Calculated properties

crystal, space group, case, theory, remark, result, measured
3C-GaP, -, "Mn incorporated on the Ga sublattice (MnGa), net spin 4 μB at charge 0 and 5 μB at charge -1", HSE06, -, transition level above valence band (0/-1) 0.26 eV; transition level below conduction band (0/-1) 1.99 eV, "GaP (F-43m): defect level above the valence band = 400 meV, or 0.4 eV (for Mn, acceptor, Mn3+ (d4)), defect level above the valence band = 0.4 eV (for Mn, deep acceptor)"
the reaction SiH3N(CH3)2* → N(CH3)2* + SiH3* on Si-terminated TaSi2(10-12) precovered with 7.9 Cl per nm², -, 1.53 nm² cell, harmonic transition-state theory on optB88-vdW//rev-vdW-DF2, "the same calculation in rev-vdW-DF2 missed its lab check on clean surfaces' barriers; the layer has a lower arrangement that the search missed; the surface itself rearranges; the layer rearranges into a higher form than its reference, and a lower one may exist; may include a further rebuilding of the surface; any barrier to entering the layer is left out; may be too fast, as any rise to the separated fragments isn't counted", "log10 of the reaction probability per collision from the gas (300 °C, if the layer doesn't block it) -7.1", -
clean (111) surface of silver, -, "band of the umbrella of CH3 bonded to N (mixed with the antisymmetric deformation of CH3 bonded to Si; 2 modes per cell) at the reacting site after the step SiMe3(NMe2) → SiMe3* + NMe2*, 1.2 nm² cell", rev-vdW-DF2, not checked against measurements; the product may have lower forms, "infrared intensity (per cell, field normal to the surface) 0.5 km/mol", -
"(0001)-cut slab of B4 (wurtzite, P63mc) GaN with 10 cationic layers and vacuum on both sides", -, "2×2 cell, with 3 × (OH⁻ added on the positive face and H⁺ added on the negative face) per 35 Å² cell", r2SCAN+rVV10, not checked against measurements, effective coordination number in cation layer 1 (counted from the polarization's positive face) 4.5, -
monoclinic ZrO₂, P2₁/c, "Ir incorporated on the Zr sublattice (IrZr), charge +2, spin 3/2, about C1 symmetry, nucleus: Ir with 6 O at 1.87 to 2.01 Å, part of the defect and with the most spin", DD-PBE0 on HSE06 geometries, "transition-metal guests' couplings missed their lab check; the orbital term is left out, and may be large; the isotropic part lacks core polarization", axial ¹⁹³Ir hyperfine coupling b (A∥ = a + 2b) 1.20 MHz, -
wurtzite AlN, P63mc, "Ag on Al's site, net spin 1 μB at charge -1 and 0 μB at charge -2", HSE06, -, mass-weighted displacement ΔQ between the charge states (-1/-2) 1.93 amu^½ Å; largest displacement of an atom between the charge states (-1/-2) 0.23 Å, -
Co adatom on bare InP(110), -, -, PBEsol, "the same calculation in r2SCAN+rVV10 missed its lab check on barriers; a lower site was missed; the adatom is metastable, as it's lower once it enters or rearranges the surface; it may sink or react before it hops; it lies within the top layers, so is no ordinary adatom", hopping diffusion barrier in the easiest direction 0.318 eV, -
"bare Si(100), with buckled dimers (p(2×2))", -, "C atom (bonded to 3 H and N; one of 4 alike) of intact adsorbed Zr(NEtMe)4, coverage 0.42 per nm²", HSE06 ΔSCF on r2SCAN+rVV10 geometries, "its lab check passed, but had no case like this; partly dissociated, with a bond stretched by over 18%", "core-level C 1s binding energy (from the vacuum level of the adsorbate-free surface, calibrated to one measured line) 290.85 eV", -
polar orthorhombic (Pca21) HfO2 with Ti on 6.25% of the cation sites, -, "clamped to the polar phase's (001) plane at +1% biaxial strain, in its own lowest orientation, one quasi-random Hf30Ti2O64 cell", PBEsol, not checked against measurements, shortest edge of the pseudocubic cell 4.976 Å; middle edge of the pseudocubic cell 5.049 Å; longest edge of the pseudocubic cell 5.271 Å, -
wurtzite-structure ZnO with 4.17% of its cation sites occupied by Mn, -, "stress-free, one quasi-random Zn46Mn2O48 cell, uniform polarization reversal through the layered hexagonal structure", r2SCAN+rVV10, "not checked against measurements; a structure has almost no gap, so the k-mesh may be too coarse", "switching barrier 103.6 meV per formula unit; energy of the reversed state relative to the start, with the dopants left in place 0.0 meV per formula unit", -
"Be+Ti co-substituted AlN in the zinc blende structure (cation site fractions: Be 25%, Ti 25%)", -, "stress-free, one quasi-random Al24Be12Ti12N48 cell", LDA, not checked against measurements, lattice constant a 4.303 Å, -
Ge dangling bond (backed by three Si) with added F near the interface of SiO2 on relaxed Si0.75Ge0.25(001), -, 0.6 Å into the Si0.75Ge0.25 from interface 2, HSE06, one site in one model, "net spin moment (charge state 0) 0.00 μB; length of the F atom's shortest bond, to Ge (charge state 0) 1.755 Å; intrinsic atomic orbital (IAO) charge of the F atom (charge state 0) -0.54 e", -
amorphous Ga-Zn oxide (Ga:Zn = 2:1), -, "O atom (bonded to 3 Ga and 1 Zn at 1.85 to 2.40 Å), defect-free, quenched sample 3", r²SCAN, such values missed their lab check; a learned potential made the glass, quadrupole coupling C_Q of ¹⁷O 3.62 MHz; field-gradient asymmetry η 0.49, -
"In-Ga-Zn oxide (amorphous, 2:2:1 metal atomic ratio)", -, "O atom (of a hydroxyl; neighbours In at 2.16 Å (which has 5 O), In at 2.24 Å (6 O), In at 2.30 Å (6 O); H at 1.020 Å; 1.02 Å from the defect) at interstitial H (charge +1; as a hydroxyl; nearest metals In at 2.3 Å, In at 2.6 Å, In at 2.7 Å, In at 2.7 Å and Ga at 3.0 Å), 1 eV broadening, energy scale calibrated to ZnO's measured peak", r2SCAN with half a core hole, not checked against measurements; a learned potential made the glass; includes a lasting rearrangement of the glass, peak cross-section of the O K-edge absorption (1st of 3 peaks) 1.08 Mb; peak cross-section of the O K-edge absorption (2nd of 3 peaks) 1.40 Mb; peak cross-section of the O K-edge absorption (3rd of 3 peaks) 0.52 Mb, -
C on Si's site near the interface of Si4O5N2 on Si(001), -, 3.5 Å into the Si from interface 1, HISS, one site in one model; shallow levels aren't counted, stable charge across the gap of Si 0.00 e, -
initially clean diamond(100)-(2×1) with symmetric dimers after adsorption of 2.0 Cl atoms per nm², -, "reaction Cl(g) → Cl(surface), 1.01 nm² cell", rev-vdW-DF2//r2SCAN+rVV10, r2SCAN+rVV10 missed its lab check on metals; r2SCAN+rVV10's magnetism here may be an artefact, mean reaction energy (from zero up to this coverage) -3.55 eV, -
the reaction Si3H8* → SiH3SiH2SiH2* + H* on Si-terminated MnP-type RhSi(011) (axes b < a < c) precovered with 4.4 CH2CHCH2 per nm², -, 1.58 nm² cell, harmonic transition-state theory on RPBE//rev-vdW-DF2, "the layer rearranges into a higher form than its reference, and a lower one may exist", "log10 of the reaction probability per collision from the gas (300 °C, if the layer doesn't block it) -28.7", -
gaseous Mo(C2Me2)(CO)4, -, name: (2-butyne)tetracarbonylmolybdenum, binary-encounter-Bethe (BEB) theory on G0W0 levels//ωB97X-D3(BJ), not checked against measurements, peak total electron-impact ionization cross section 28.6 Å²; electron energy at the peak of the ionization cross section 80 eV, -
"hydroxylated rutile SnO2(110), with 4.7 terminal OH and 4.7 bridging OH per nm²", -, "O atom (in C2H6GaO; bonded to H and Ga; accepting an H bond from O, donating an H bond to O) of the adsorbed product of the step O-GaEt2* + H2O → O-GaEt(OH)* + C2H6 (earlier: GaEt3 binds at O-H and loses Et as C2H6), coverage 0.78 per nm²", PBEsol ΔSCF on r2SCAN+rVV10 geometries, not checked against measurements; the product may have lower forms, core-level O 1s binding-energy shift (relative to O bonded to 2 H in gaseous H2O) -3.41 eV, -
Bi₃SbTe₆, R3̄m, "Ag interstitial (Agᵢ), an ordered alloy", DD-RSH-CAM + a hydrogenic model with r2SCAN's band mass, "a lower state may be missing; spin-orbit coupling matters here, and is left out; less sure for a partly filled d or f shell; this method missed its lab check", transition level above valence band (+1/0) 0.56 eV; transition level below conduction band (+1/0) 0.00 eV, -
"aqueous conversion of [Y(C2H3O2)(OH)(H2O)5]⁺ (dodecahedral, singlet, ligand bound by 2 carboxyl O) to [Y(C2H3O2)(OH)(H2O)6]⁺ (square antiprismatic, singlet, ligand bound by 1 carboxyl O)", -, "balanced by liquid water; ligand, in any protonation state: acetate", ωB97M-V/SMD//B3LYP-D4 with 12 explicit outer waters and a learned potential's vibrations, not checked against measurements; unsure by about 10 kJ/mol, standard Gibbs energy change at 25 °C 12.0 kJ/mol, -
otherwise bare InAs(110) slab with adsorbed InMe3, -, "coverage 0.64 per nm², intact", rev-vdW-DF2//r2SCAN+rVV10, "the same calculation in r2SCAN+rVV10 missed its lab check; partly dissociated, with a bond stretched by over 18%; at best metastable, as a reacted form is lower in r2SCAN+rVV10", adsorption energy (negative if bound) -1.03 eV, -
Si₃N₄, P31c, "α-Si3N4-type structure, in shear on (0001) along [-12-10], other stresses relaxed", r²SCAN, "the indices depend on the axes' setting, which may be turned 180° about c from the usual one", distance between the Si-N neighbours that the load stretches most (at 0% shear strain) 1.719 Å; distance between the Si-N neighbours that the load stretches most (at 1.4% shear strain) 1.723 Å; distance between the Si-N neighbours that the load stretches most (at 3.5% shear strain) 1.730 Å; distance between the Si-N neighbours that the load stretches most (at 7% shear strain) 1.741 Å; distance between the Si-N neighbours that the load stretches most (at 10.5% shear strain) 1.752 Å; distance between the Si-N neighbours that the load stretches most (at 14% shear strain) 1.765 Å, -
Pmc21 MgZnO₂ doped with 2.6×10^21 cm^-3 Si on Mg sites (12.5% substitution), -, "ordered alloy, periodic array of neutral dopants, at the undoped r2SCAN lattice, no spin-orbit coupling", r²SCAN, the same calculation in HSE06 missed its lab check, optical effective mass along a (undoped host with as many electrons in rigid bands) 0.731 m_e; optical effective mass along b (undoped host with as many electrons in rigid bands) 0.827 m_e; optical effective mass along c (undoped host with as many electrons in rigid bands) 0.708 m_e, -
SiH3N(CH3)2 adsorbed on Si-terminated IrSi(011) (axes b < a < c) precovered with 2.5 CH2CHCH2 per nm², -, 1.57 nm² cell, rev-vdW-DF2, "the layer rearranges into a higher form than its reference, and a lower one may exist; it may split as it lands", net Bader charge on the adsorbate -0.03 e; work function change on adsorption -0.60 eV; highest harmonic wavenumber of the adsorbate 3074 cm-1, -
fluorinated α-phase Al₂O₃(0001) with 15.3 F per square nanometre, -, "ligand transfer F* + AlCl(CH3)2 → Cl* + AlF(CH3)2, which hands Cl to a top Al atom (originally bonded to 3 O and 3 F; already with 2 Cl in place of as many F), 1.37 nm² cell", RPBE//r2SCAN+rVV10, r2SCAN+rVV10 missed its lab check on barriers; a lower path may exist; a surface atom is also pulled from its site, reverse barrier (from the adsorbed products) 2.55 eV, -
formation of Hhfac* and OOH* from hfac* and H₂O₂* on Cu(111), -, "Hhfac: hexafluoroacetylacetone (enol), hfac: hexafluoroacetylacetonate", harmonic transition-state theory on RPBE//rev-vdW-DF2, -, "log10 of the backward rate constant in s⁻¹ (300 °C, per site at unit coverages) 11.1", -
sublimation Ga2(C2H6NO)2(Et)4(s) → Ga2(C2H6NO)2(Et)4(g) (C2H6NO has SMILES NCC[O-]), -, "molecular crystal, space group P21/c, 2 formula units per primitive cell, hypothetical packing copied from the Al analogue", r2SCAN-D4//rev-vdW-DF2, the same calculation in rev-vdW-DF2 missed its lab check on differences between like compounds; the molecule's bonding changes as it leaves the crystal, static sublimation energy (no vibrations) 122.0 kJ/mol; sublimation enthalpy at 298 K 117.8 kJ/mol; D4 dispersion part of the static sublimation energy 72.9 kJ/mol, -
Co(tmeda)Cl2 adsorbed on Si-terminated CoSi2(111) precovered with 2.7 N(CH3)2 per nm², -, "1.49 nm² cell, tmeda: tetramethylethylenediamine", optB88-vdW//rev-vdW-DF2, "the same calculation in rev-vdW-DF2 missed its lab check on clean surfaces; a bond is so stretched that an adsorbate may be little more than its pieces; includes a transfer of charge that depends on the cell, and is probably overstated", adsorption energy (negative if bound) -1.96 eV, -
oxidation of the Si–Ge bond in Si(GeH₃)₃-GeH₃ (a cluster model of SiGe) by aqueous H₂O₂ in the presence of HF, -, "3 further explicit waters, etchant at 1 mol/L, its parts already together, one-step oxidation", r2SCAN-D4/SMD//B3LYP-D4, this method missed its lab check; the change with temperature is unreliable; ωB97M-V's barriers for Ge and SiGe are far above those from measured etch rates, "log10 of the Eyring rate per bond in s⁻¹ (80 °C, 1 mol/L of preassociated etchant) -3.4", -
the reaction CH3OH* → CH2OH* + H* on Ir(111) precovered with 1.9 (EtCp) per nm², -, 1.61 nm² cell, harmonic transition-state theory on RPBE//rev-vdW-DF2, "the reactant is unbound in this method, so this means little", log10 of the forward rate constant in s⁻¹ (200 °C) 4.2; log10 of the forward rate constant in s⁻¹ (300 °C) 5.5; log10 of the forward rate constant in s⁻¹ (400 °C) 6.5, -
interstitial N at the metastable form of the coincidence interface of RuAl(110) with O-terminated α-quartz SiO2(0001), -, "one solute atom per 1.26 nm², matched at 10:6 surface cells, rotated by 0°, SiO2 strained by 1.1% and -1%", r²SCAN, "this method missed its lab check; an idealized interface, with no sites tried inside the SiO2; the partner has distorted; the clean interface may be only metastable; may not be fully relaxed; the host has moments that may be an artifact; the interface was relaxed in a higher electronic state; the conductor would break within itself first; the fracture surfaces are metastable; the bare oxygen-rich face may have a lower form", Rice-Wang change in the work of separation per solute atom (negative if embrittling) (solute on the RuAl fracture surface) 0.07 eV; change in the work of separation per area (solute on the RuAl fracture surface) 0.01 J/m², -